Relaxed structures from a DFT study of interstitial Be at the In core of the 90° Shockley partial in InP (F-43m)

They can include metastable forms and reference structures, such as a clean host or a free molecule. Learned potentials proposed many of the starting structures, and made any amorphous part.

The defect in the dipole's cell (BeIn288P288, charge +2), relaxed in r2SCAN:
577
Lattice="20.4103 -20.5032 0.021 22.9027 20.5032 -0.0398 0 0 16.707" pbc="T T T"
P 11.4 -10.696 0.024
P 21.135 -7.27 0.002
P 28.299 -7.268 0.001
In 8.94 -6.394 0.017
In 23.548 -6.405 -0.001
In 30.699 -6.433 0.022
P 30.776 -3.867 0.009
P 37.69 -3.931 0
P 8.788 -3.837 0.016
P 23.683 -3.842 -0.005
In 3.954 -2.975 0.006
P 19.353 -0.418 -0.009
In 1.1 0.426 0.001
In 8.148 0.435 0.033
P 36.875 2.928 -0.007
P 22.074 3 -0.012
In 17.381 3.917 -0.006
In 24.495 3.871 -0.014
P 31.874 6.348 0.04
P 24.6 6.424 -0.006
P 17.442 6.454 0.003
In 34.297 7.221 -0.006
In 19.835 7.291 -0.005
In 27.02 7.265 0
P 12.646 9.796 -0.015
P 19.841 9.839 0.003
P 27.051 9.826 -0.005
In 15.04 10.631 0.031
In 22.237 10.697 -0.01
In 29.467 10.675 0.009
P 29.434 13.24 -0.014
P 22.183 13.253 -0.015
In 17.389 14.026 -0.004
In 24.585 14.105 -0.021
In 19.636 17.49 -0.032
P 3.529 -0.439 0.065
In 31.863 3.769 0.114
P 15.003 13.177 0.088
In 14.532 0.615 0.189
In 33.181 -3.091 0.289
P 33.93 -0.62 0.903
In 12.047 0.617 1.454
P 36.003 -0.633 1.743
P 12.849 -3.735 1.798
In 12.669 -6.375 2.042
P 30.048 -0.502 2.005
In 25.394 0.448 1.989
In 40.844 0.442 2.04
P 11.426 3.048 2.012
In 6.746 3.904 2.035
In 13.786 3.959 2.04
In 9.061 7.283 2.03
P 22.839 20.055 2.047
P 17.622 -17.512 2.09
In 20.031 -16.654 2.095
P 19.91 -14.098 2.094
P 27.079 -14.056 2.068
In 15.029 -13.296 2.103
In 22.317 -13.246 2.091
P 15.036 -10.712 2.103
P 22.284 -10.687 2.088
P 29.446 -10.68 2.077
In 31.856 -9.897 2.087
In 10.21 -9.787 2.119
In 17.461 -9.849 2.094
In 24.684 -9.825 2.088
P 31.84 -7.361 2.092
P 17.51 -7.268 2.099
P 24.716 -7.269 2.086
P 10.223 -7.186 2.105
In 19.941 -6.421 2.086
In 27.119 -6.426 2.084
P 20.058 -3.851 2.092
P 27.219 -3.867 2.073
P 5.211 -3.819 2.109
In 36.511 -3.146 2.103
In 22.511 -2.963 2.069
In 29.618 -3.042 2.093
In 7.614 -2.899 2.149
P 15.93 -0.358 2.123
P 22.945 -0.426 2.057
In 4.767 0.437 2.133
In 18.319 0.472 2.128
P 4.387 2.981 2.071
P 18.516 3.014 2.085
P 25.709 2.994 2.062
In 35.541 3.705 2.081
In 28.165 3.823 2.073
In 20.915 3.874 2.085
P 35.504 6.304 2.071
P 21.009 6.424 2.086
P 28.242 6.391 2.082
P 13.84 6.485 2.079
In 30.675 7.231 2.134
In 16.246 7.274 2.092
In 23.41 7.288 2.084
P 16.244 9.815 2.115
P 23.437 9.845 2.082
P 30.702 9.816 2.097
In 18.635 10.667 2.093
In 25.846 10.699 2.082
P 18.584 13.217 2.094
P 25.811 13.26 2.072
In 20.969 14.086 2.076
In 28.222 14.124 2.079
P 20.836 16.641 2.058
In 23.221 17.51 2.05
In 34.222 -6.541 2.223
In 15.406 -2.816 2.221
P 7.228 -0.367 2.252
P 33.031 2.877 2.251
P 34.162 -4.003 2.41
In 32.351 0.409 2.652
P 12.335 -0.42 3.829
In 28.83 0.426 4.036
In 37.081 0.419 3.992
In 11.621 -2.839 4.125
P 26.444 -0.441 4.127
P 39.562 -0.441 4.057
P 14.921 2.997 4.12
P 7.876 3.109 4.141
In 39.287 3.826 4.133
In 10.264 3.945 4.118
P 10.256 6.482 4.119
P 24.435 16.647 4.144
In 19.636 17.523 4.135
P 21.225 -17.521 4.182
In 23.622 -16.66 4.185
P 16.276 -14.116 4.185
P 23.504 -14.107 4.18
In 18.695 -13.257 4.179
In 25.897 -13.25 4.174
P 11.417 -10.691 4.198
P 18.674 -10.692 4.179
P 25.85 -10.699 4.175
In 28.248 -9.874 4.169
In 13.829 -9.797 4.177
In 21.089 -9.837 4.175
P 21.133 -7.274 4.171
P 28.244 -7.333 4.174
P 13.862 -7.198 4.164
In 30.657 -6.594 4.186
In 16.313 -6.401 4.19
In 23.542 -6.405 4.168
In 9.025 -6.253 4.202
P 30.635 -4.071 4.165
P 37.701 -3.905 4.205
P 23.669 -3.847 4.156
P 9.081 -3.64 4.177
In 3.93 -2.988 4.19
In 26.082 -2.986 4.155
In 18.939 -2.948 4.207
P 3.534 -0.447 4.177
P 19.379 -0.423 4.244
In 1.127 0.432 4.152
In 14.723 0.441 4.216
In 21.814 0.45 4.182
P 29.356 2.945 4.183
P 22.093 2.997 4.166
P 36.847 2.963 4.15
In 17.315 3.851 4.168
In 24.513 3.864 4.156
P 31.877 6.346 4.244
P 17.408 6.402 4.181
P 24.618 6.424 4.165
In 34.307 7.22 4.165
In 12.651 7.295 4.168
In 19.805 7.259 4.174
In 27.037 7.282 4.167
P 12.638 9.832 4.174
P 19.827 9.811 4.177
P 27.08 9.851 4.165
In 15.048 10.618 4.211
In 22.223 10.68 4.171
In 29.499 10.728 4.177
P 22.174 13.236 4.164
P 29.509 13.313 4.159
In 17.391 14.043 4.189
In 24.574 14.093 4.159
P 16.48 -3.832 4.259
In 31.849 3.765 4.334
P 15.023 13.155 4.265
In 8.35 0.597 4.378
In 32.922 -3.129 4.488
P 32.249 -0.639 5.128
In 10.837 0.585 5.641
P 30.171 -0.634 5.948
P 36.118 -0.506 6.137
In 40.815 0.427 6.148
In 29.577 -3.128 6.236
In 25.372 0.465 6.247
P 11.437 3.027 6.172
In 13.818 3.875 6.227
In 20.897 3.851 6.25
In 28.134 3.856 6.245
P 13.833 6.424 6.239
In 9.064 7.275 6.221
P 25.804 13.243 6.243
In 20.971 14.094 6.249
In 28.215 14.104 6.242
P 20.834 16.652 6.227
In 23.222 17.521 6.231
P 22.848 20.07 6.195
P 17.599 -17.523 6.264
In 20.015 -16.666 6.268
P 19.9 -14.107 6.27
P 27.08 -14.065 6.274
In 22.308 -13.254 6.268
In 15.069 -13.235 6.271
P 15.052 -10.663 6.261
P 22.273 -10.693 6.266
P 29.447 -10.683 6.261
In 31.849 -9.875 6.287
In 10.212 -9.782 6.285
In 17.479 -9.829 6.267
In 24.673 -9.831 6.258
P 17.532 -7.265 6.263
P 24.7 -7.276 6.26
P 31.839 -7.336 6.299
P 10.228 -7.19 6.282
In 27.105 -6.452 6.263
In 19.958 -6.412 6.263
In 12.661 -6.322 6.273
P 20.124 -3.856 6.268
P 27.181 -3.898 6.254
P 5.215 -3.845 6.258
P 12.754 -3.732 6.261
In 36.501 -3.054 6.277
In 22.546 -2.971 6.262
In 7.621 -2.913 6.27
In 15.25 -2.896 6.326
P 6.995 -0.431 6.312
P 22.965 -0.436 6.264
In 4.62 0.427 6.297
In 18.132 0.45 6.314
P 4.381 2.983 6.257
P 18.487 2.988 6.256
P 25.694 3.007 6.254
In 35.636 3.835 6.279
In 6.752 3.891 6.257
P 21.001 6.408 6.258
P 28.233 6.415 6.263
P 35.554 6.397 6.255
In 16.228 7.256 6.271
In 23.406 7.272 6.252
In 30.663 7.26 6.308
P 16.239 9.801 6.297
P 23.434 9.83 6.256
P 30.698 9.835 6.272
In 18.633 10.652 6.266
In 25.844 10.683 6.253
P 18.592 13.202 6.267
In 34.231 -6.53 6.368
P 15.666 -0.368 6.421
P 33.216 2.936 6.432
P 34.183 -3.987 6.487
In 33.84 0.459 6.823
P 10.58 -0.44 8.024
In 29.138 0.435 8.191
In 37.356 0.397 8.169
In 25.89 -13.2 8.345
P 25.868 -10.651 8.349
In 28.273 -9.82 8.344
P 13.894 -7.237 8.332
P 16.495 -3.847 8.344
P 23.705 -3.841 8.348
In 18.941 -2.976 8.349
In 26.111 -2.959 8.342
In 11.264 -2.904 8.259
P 39.742 -0.458 8.28
P 19.375 -0.447 8.341
P 26.651 -0.433 8.259
In 21.782 0.451 8.327
P 36.875 2.93 8.347
P 7.932 2.983 8.322
P 22.077 2.996 8.341
P 29.394 2.976 8.311
P 15.003 3.116 8.334
In 39.288 3.845 8.325
In 10.293 3.887 8.274
In 17.379 3.915 8.348
In 24.496 3.871 8.34
P 10.255 6.433 8.3
P 24.601 6.424 8.347
In 34.305 7.241 8.348
In 12.65 7.259 8.324
In 19.835 7.291 8.348
P 12.644 9.797 8.338
P 27.052 9.827 8.348
In 22.238 10.697 8.344
P 29.438 13.243 8.34
P 22.185 13.253 8.338
In 17.388 14.025 8.35
In 24.588 14.106 8.333
P 24.466 16.662 8.315
In 19.634 17.49 8.322
P 21.217 -17.523 8.357
In 23.612 -16.658 8.361
P 16.278 -14.097 8.363
P 23.508 -14.098 8.356
In 18.699 -13.248 8.361
P 11.415 -10.675 8.377
P 18.675 -10.684 8.359
In 13.839 -9.814 8.355
In 21.09 -9.831 8.356
P 21.137 -7.268 8.356
P 28.296 -7.265 8.353
In 8.943 -6.377 8.371
In 16.333 -6.403 8.351
In 23.548 -6.402 8.353
In 30.697 -6.432 8.375
P 30.771 -3.865 8.362
P 37.689 -3.931 8.353
P 8.859 -3.82 8.369
In 3.975 -2.978 8.36
P 3.535 -0.443 8.418
In 1.105 0.426 8.355
In 8.185 0.414 8.384
P 31.882 6.357 8.393
P 17.442 6.453 8.357
In 27.021 7.266 8.353
P 19.842 9.838 8.356
In 15.038 10.631 8.385
In 29.469 10.679 8.362
P 15.002 13.177 8.441
In 31.868 3.776 8.467
In 33.177 -3.09 8.642
In 14.555 0.61 8.554
P 33.928 -0.619 9.256
In 12.061 0.596 9.808
P 36.001 -0.633 10.095
P 12.766 -3.73 10.293
In 25.401 0.45 10.341
P 17.623 -17.512 10.441
In 20.032 -16.652 10.447
P 19.911 -14.097 10.446
P 27.079 -14.058 10.417
In 22.316 -13.244 10.444
P 15.035 -10.694 10.447
P 22.282 -10.685 10.443
P 29.445 -10.68 10.427
In 31.854 -9.896 10.44
In 17.463 -9.84 10.446
In 24.682 -9.823 10.442
P 31.839 -7.36 10.445
P 17.519 -7.267 10.448
P 24.715 -7.266 10.442
In 19.948 -6.412 10.444
In 27.117 -6.424 10.439
In 12.663 -6.315 10.381
P 20.118 -3.85 10.435
P 27.219 -3.865 10.435
In 22.541 -2.962 10.427
In 15.282 -2.908 10.382
P 30.049 -0.501 10.361
P 22.958 -0.424 10.406
In 40.844 0.443 10.391
P 4.39 2.978 10.423
P 11.423 3.031 10.371
P 18.513 2.995 10.433
P 25.714 2.996 10.414
In 35.542 3.71 10.433
In 28.168 3.825 10.425
In 6.75 3.901 10.381
In 20.908 3.866 10.433
In 13.777 3.96 10.389
P 35.506 6.31 10.422
P 21.008 6.419 10.438
P 28.244 6.392 10.435
P 13.838 6.486 10.431
In 9.062 7.282 10.377
In 16.244 7.274 10.443
In 23.409 7.286 10.437
P 23.438 9.844 10.435
P 30.704 9.818 10.45
In 18.635 10.667 10.446
In 25.847 10.7 10.435
P 18.584 13.217 10.447
P 25.814 13.261 10.426
In 20.97 14.086 10.429
In 28.227 14.127 10.43
P 20.838 16.641 10.41
In 23.224 17.51 10.399
P 22.839 20.055 10.397
In 15.027 -13.279 10.452
In 10.21 -9.777 10.468
P 10.229 -7.185 10.455
P 5.238 -3.815 10.466
In 36.509 -3.146 10.456
In 29.617 -3.041 10.45
In 7.658 -2.906 10.494
P 15.924 -0.433 10.467
In 4.777 0.434 10.482
In 18.298 0.445 10.45
In 30.676 7.234 10.486
P 16.243 9.816 10.467
In 34.22 -6.54 10.576
P 7.24 -0.375 10.601
P 33.032 2.88 10.605
P 34.159 -4.002 10.763
In 32.352 0.411 11.007
P 12.342 -0.406 12.231
In 37.081 0.42 12.344
In 11.624 -2.838 12.411
P 39.562 -0.441 12.409
In 28.83 0.427 12.392
P 21.225 -17.52 12.533
In 23.623 -16.66 12.534
P 16.276 -14.115 12.53
P 23.504 -14.107 12.531
In 18.695 -13.257 12.533
In 25.897 -13.25 12.523
P 11.416 -10.69 12.547
P 18.674 -10.692 12.531
P 25.851 -10.699 12.526
In 28.249 -9.874 12.521
In 13.828 -9.795 12.526
In 21.09 -9.838 12.531
P 21.133 -7.274 12.532
P 28.244 -7.333 12.527
P 13.859 -7.196 12.502
In 30.657 -6.595 12.54
In 16.311 -6.405 12.532
In 23.542 -6.405 12.527
In 9.028 -6.25 12.543
P 30.635 -4.071 12.521
P 16.483 -3.835 12.469
P 23.67 -3.847 12.528
In 3.93 -2.987 12.532
In 26.083 -2.986 12.52
In 18.942 -2.946 12.5
P 3.535 -0.446 12.524
P 26.444 -0.441 12.483
In 1.128 0.433 12.502
In 14.737 0.455 12.519
In 21.818 0.451 12.522
P 29.356 2.946 12.537
P 14.924 3.008 12.466
P 22.095 2.998 12.515
P 36.847 2.963 12.502
P 7.872 3.116 12.494
In 39.287 3.827 12.482
In 17.319 3.857 12.506
In 24.515 3.864 12.506
In 10.261 3.954 12.464
P 17.409 6.407 12.531
P 24.619 6.425 12.517
P 10.255 6.49 12.47
In 34.307 7.22 12.517
In 12.651 7.298 12.52
In 19.807 7.261 12.523
In 27.038 7.283 12.519
P 12.638 9.834 12.526
P 19.828 9.813 12.529
P 27.081 9.852 12.518
In 22.224 10.681 12.523
In 29.5 10.729 12.527
P 22.175 13.237 12.517
P 29.511 13.315 12.513
In 17.391 14.044 12.541
In 24.575 14.094 12.51
P 24.436 16.648 12.493
In 19.636 17.523 12.485
P 37.701 -3.904 12.557
P 9.088 -3.635 12.578
P 19.382 -0.421 12.576
P 31.877 6.346 12.597
In 15.048 10.619 12.564
P 15.023 13.156 12.617
In 8.342 0.604 12.725
In 31.85 3.765 12.688
In 32.922 -3.129 12.843
P 32.249 -0.64 13.484
In 10.826 0.623 13.983
P 30.17 -0.635 14.303
In 15.389 -2.78 14.471
P 36.119 -0.507 14.49
In 40.815 0.427 14.499
P 11.432 3.052 14.528
P 22.848 20.071 14.545
P 17.598 -17.523 14.615
In 20.015 -16.667 14.62
P 19.9 -14.108 14.623
P 27.078 -14.06 14.626
In 22.309 -13.256 14.621
In 15.071 -13.25 14.619
P 15.052 -10.679 14.606
P 22.275 -10.696 14.62
P 29.447 -10.679 14.613
In 31.851 -9.875 14.641
In 10.212 -9.792 14.634
In 17.477 -9.839 14.62
In 24.675 -9.834 14.613
P 17.522 -7.266 14.614
P 24.702 -7.279 14.616
P 10.223 -7.191 14.633
In 27.107 -6.454 14.618
In 12.667 -6.384 14.622
In 19.951 -6.421 14.621
P 20.067 -3.856 14.609
P 27.183 -3.9 14.616
P 5.19 -3.848 14.613
In 29.578 -3.129 14.594
In 36.503 -3.054 14.629
In 22.518 -2.971 14.619
In 7.58 -2.905 14.612
P 22.953 -0.437 14.615
In 4.608 0.43 14.648
In 18.166 0.483 14.636
In 25.366 0.463 14.6
P 4.376 2.985 14.61
P 18.495 3.013 14.602
P 25.691 3.006 14.607
In 35.635 3.83 14.632
In 6.745 3.897 14.607
In 13.819 3.878 14.575
In 20.907 3.861 14.598
In 28.131 3.854 14.598
P 13.834 6.427 14.591
P 21.004 6.415 14.61
P 28.231 6.414 14.616
P 35.553 6.392 14.608
In 9.063 7.28 14.573
In 16.23 7.257 14.622
In 23.409 7.275 14.604
P 16.24 9.802 14.65
P 23.435 9.833 14.609
P 30.697 9.835 14.624
In 18.634 10.653 14.618
In 25.845 10.684 14.606
P 18.592 13.202 14.619
P 25.803 13.243 14.597
In 20.97 14.095 14.602
In 28.213 14.102 14.593
P 20.832 16.653 14.578
In 23.219 17.522 14.579
P 31.84 -7.336 14.652
In 34.233 -6.53 14.721
P 6.985 -0.421 14.661
In 30.662 7.258 14.66
P 34.186 -3.987 14.84
P 12.84 -3.741 14.777
P 15.692 -0.293 14.756
P 33.215 2.933 14.786
In 33.841 0.457 15.178
P 10.551 -0.38 16.373
In 29.131 0.432 16.544
In 37.358 0.395 16.522
In 11.12 -2.834 16.606
P 39.744 -0.458 16.633
P 26.641 -0.435 16.614
In 10.287 3.904 16.628
P 21.214 -17.523 16.711
In 23.608 -16.657 16.715
P 16.278 -14.102 16.716
P 23.507 -14.099 16.71
In 18.698 -13.252 16.715
In 25.89 -13.201 16.7
P 18.674 -10.686 16.712
P 25.87 -10.653 16.703
In 13.832 -9.887 16.709
In 21.091 -9.836 16.709
In 28.275 -9.822 16.699
P 13.87 -7.31 16.691
In 16.3 -6.484 16.705
Be 13.986 -3.877 16.655
P 16.254 -3.877 16.694
In 26.097 -2.961 16.696
In 18.957 -2.94 16.7
In 21.786 0.454 16.682
P 7.925 3 16.676
P 29.388 2.972 16.665
P 15.005 3.116 16.683
In 39.289 3.84 16.678
P 10.253 6.446 16.655
In 12.652 7.259 16.678
P 24.451 16.66 16.668
